{"formula": "Hg₄STe₃", "sg": "No. 12", "xc": "HSE06", "calculated electronic band gap [eV]": 0.0}